First-principles data

Q: What does PET-OMat-S (machine-learned potential) give for Ni3Cu7 (space group C2/m) (+1% biaxial strain in the (010) plane)?
A: The energy relative to the unstrained cell is 0.962 meV/atom and the mean in-plane stress, positive in tension is 1.342 GPa.

Task: estimate the GGA-PBEsol result for Sn4Si3Ge (space group P3m1) (+1.5% biaxial strain in the (0001) plane).
Answer: energy relative to the unstrained cell 4.724 meV/atom and mean in-plane stress, positive in tension 1.891 GPa

Q: What does GGA-PBEsol give for YScN2 (space group C2/m) (-1.5% uniaxial strain along [010])?
A: The energy relative to the unstrained cell is 3.072 meV/atom and the uniaxial stress, positive in tension is -5.075 GPa.

Task: estimate the MACE-MPA-0 (machine-learned potential) result for Sc2CoGaGe (space group C2/m) (-4.5% uniaxial strain along [100]).
Answer: energy relative to the unstrained cell 13.71 meV/atom and uniaxial stress, positive in tension -5.893 GPa

Task: estimate the PET-MAD-S 1.6 (machine-learned potential) result for Hf4AlC2Se (space group P-6m2) (+0.75% biaxial strain in the (0001) plane).
Answer: energy relative to the unstrained cell 1.629 meV/atom and mean in-plane stress, positive in tension 2.143 GPa

Q: What does PET-OMAD-S (machine-learned potential) give for Sn4Ge10SiC (space group P1) (-0.75% biaxial strain in the (001) plane)?
A: The energy relative to the unstrained cell is 0.963 meV/atom and the mean in-plane stress, positive in tension is -0.860 GPa.

Task: estimate the PET-OMat-S (machine-learned potential) result for Zn6SSe2Te3 (space group Pm) (-3% biaxial strain in the (001) plane).
Answer: energy relative to the unstrained cell 16.31 meV/atom and mean in-plane stress, positive in tension -3.531 GPa

Q: What does r²SCAN give for Sr2InBi5 (space group Cmmm) (+4.5% shear strain between [100] and [010]) (remark: doubtful)?
A: The energy relative to the unstrained cell is 5.007 meV/atom.

Q: What does PET-OMAD-S (machine-learned potential) give for MoW5Ir4Ni2 (space group Cm) (+2.4% biaxial strain in the (001) plane, other dimensions held)?
A: The energy relative to the unstrained cell is 32.42 meV/atom and the mean in-plane stress, positive in tension is 14.43 GPa.

Q: What does PET-OMat-S (machine-learned potential) give for Ti3Co5Al4 (space group Pmm2) (+4.5% biaxial strain in the (010) plane)?
A: The energy relative to the unstrained cell is 33.07 meV/atom and the mean in-plane stress, positive in tension is 7.869 GPa.

Task: estimate the PET-OMat-S (machine-learned potential) result for La2NiCu (space group Amm2) (+2.25% shear strain between [100] and [001]).
Answer: energy relative to the unstrained cell 0.629 meV/atom and shear stress 0.378 GPa

Q: What does PET-OMat-S (machine-learned potential) give for TbMnSb2 (space group P4/nmm) (+1.2% biaxial strain in the (001) plane)?
A: The energy relative to the unstrained cell is 2.617 meV/atom and the mean in-plane stress, positive in tension is 1.468 GPa.

Q: What does SOGGA give for 4H-germanium (+2% uniaxial strain along [0001])?
A: The energy relative to the unstrained cell is 3.432 meV/atom and the uniaxial stress, positive in tension is 2.588 GPa.

Q: What does MACE-MPA-0 (machine-learned potential) give for Lu2ScAlO6 (space group C2/m) (+3% uniaxial strain along [010], other dimensions held)?
A: The energy relative to the unstrained cell is 8.672 meV/atom and the uniaxial stress, positive in tension is 8.083 GPa.

Task: estimate the rigid-ion Morse (force field) result for karrooite (MgTi2O5) (space group Cmcm) (+0.8% biaxial strain in the (010) plane).
Answer: energy relative to the unstrained cell 1.541 meV/atom and mean in-plane stress, positive in tension 2.630 GPa

Task: estimate the MACE-MPA-0 (machine-learned potential) result for Au4Ag2Cd3 (space group C2/m) (-2.4% biaxial strain in the (010) plane).
Answer: energy relative to the unstrained cell 6.375 meV/atom and mean in-plane stress, positive in tension -1.932 GPa